First-principles data

ordered ZnS₀.₇₅Te₀.₂₅ (R3m), -3% uniaxial strain along [0001] by r²SCAN => calculated band-gap energy 0.90 eV
In₂AlGaB₂As₆ (P1), on the lattice of In2AlGaB2P6 by optB88-vdW => calculated band-gap energy 0.26 eV
CsRbK4Te2H2 (I4/mmm), -1.5% uniaxial strain along [110] by AK13 => calculated band-gap energy 4.86 eV
TaO₂F (Imma) by HSE12s => calculated band-gap energy 4.35 eV; vs experiment: TaO2F (Pm-3m): optical gap 4.1 eV (powder, diffuse reflectance)
Hf₄S₂Se₅Te (P3m1) by r2SCAN+D3(BJ) => calculated band-gap energy 0.00 eV
Cs2KZrOH5 (I4mm), +1% uniaxial strain along [100], other dimensions held by HSE => calculated band-gap energy 3.09 eV
Li₂BaCaSbAs (C2/m) by HSE => calculated band-gap energy 1.02 eV
Cu₃TaS₃Te (R3m), +2.25% shear strain between [0001] and [1-100] by HSE => calculated band-gap energy 2.44 eV
Cs₂NiF₅ (cesium nickel fluoride) (P4/mmm), -1.2% uniaxial strain along [001] by HSE => calculated band-gap energy 3.69 eV
SrCo₂B₂N (I4/mmm), at 5 GPa by r²SCAN => calculated band-gap energy 0.00 eV
ordered In₀.₅Ga₀.₅Sb (P-4m2), +3.6% shear strain between [110] and [001] by PBE0 => calculated band-gap energy 0.76 eV; vs experiment: unstrained In0.5Ga0.5Sb (alloy, F-43m): band gap 0.43 eV
ZnCd4SSe4 (Imm2), +3% shear strain between [100] and [010] by GW (G0W0 from r2SCAN) => calculated band-gap energy 1.61 eV